Calculated properties

* an O vacancy near the interface of amorphous Al2O3 on SnO(001), 2.8 Å into the SnO from interface 2, at a site bonded to 4 Sn: HISS (remark: one site in one model; the same calculation in HSE06 missed its lab check) transition level above valence band of SnO (+1/0) 0.01 eV